Calculations on the gas-phase protolysis WH2Cp2 + PH3 → WH(PH2)Cp2 + H2 with PBE0-D3(BJ) on a saddle from the learned potential OrbMol-v2 (remark: not checked against measurements; DFT didn't confirm this saddle) yield an electronic energy of the transition state for step 1 of 2 on the singlet pathway relative to the separated reactants of 330.3 kJ/mol and an electronic energy of the transition state for step 2 of 2 on the singlet pathway relative to the separated reactants of 382.3 kJ/mol.